With r²SCAN, we obtain for RbCaFe4As4 (P4/mmm, No. 123) a largest spin moment within a sphere of 2.85 μB and a best other order less best altermagnet of -107 meV per magnetic atom.
Calculations on C8H18N8O4S2 (P21/c) with HSE yield a calculated least direct gap of 4.46 eV and a calculated band gap with spin-orbit coupling of 4.40 eV.
With r²SCAN+rVV10, we obtain for C19H24Cl2N2O9 (P1, No. 1) a calculated band gap of 3.01 eV.
Calculations on Mg3RhAu2 (P4/mmm) with r²SCAN yield a field gradient Vzz (Rh) of 3.52 ×10²¹ V/m² and a field gradient's asymmetry (Rh) of 0.00.
Calculations on CaAu5Al2 (Immm, No. 71) with r²SCAN yield a calculated band gap of 0.00 eV.
With r²SCAN, we obtain for LiBiSeS (R3m, No. 160) a field gradient Vzz (Li) of 0.023 ×10²¹ V/m², a field gradient's asymmetry (Li) of 0.00, a quadrupole coupling size (Li) of 0.022 MHz, a highest NQR line (Li) of 0.011 MHz, a field gradient Vzz (Bi) of 3.37 ×10²¹ V/m² and a field gradient's asymmetry (Bi) of 0.00.
Calculations on Sr5Ga5Si (P-6m2, No. 187) with r²SCAN yield a reflectance (450 nm) of 56 %, a reflectance (550 nm) of 53 %, a reflectance (633 nm) of 55 % and a reflectance (650 nm) of 55 %.
Calculations on Mn2Ni4Zn3 (P-3m1) with r²SCAN yield a permittivity at 633 nm (ε1) of -3.0 and a permittivity at 633 nm (ε2) of 17.
Calculations on C5H11CoNO7S (P21, No. 4) with r²SCAN+rVV10 yield an electrons per atom (filled shells, N 2p) of 3.7, a band centre from the valence band top (filled shells, N 2p) of -6.37 eV, an electrons per atom (filled shells, H 1s) of 0.5, a band centre from the valence band top (filled shells, H 1s) of -7.91 eV, an electrons per atom (filled shells, Co 3d) of 7.2 and a band centre from the valence band top (filled shells, Co 3d) of -1.87 eV.
Calculations on NaVO2F2 (P21, No. 4) with r²SCAN yield a bulk over shear modulus of 2.22, a longitudinal sound speed of 5.02 km/s, a transverse sound speed of 2.66 km/s, a mean sound speed of 2.98 km/s, a Debye temperature of 380 K and a minimum lattice thermal conductivity of 1.1 W/(m K).
Calculations on Hf6FeAs2 (P-62m, No. 189) with r²SCAN yield a mean Bader basin volume (Hf) of 16.8 Å³, a mean Bader basin volume (Fe) of 19.7 Å³ and a mean Bader basin volume (As) of 24.0 Å³.
With r²SCAN, we obtain for YCuZn2 (Cmcm, No. 63) a width of hyperbolic range of 0.00 eV and a mean interband ε2 from 800 to 2500 nm of 37.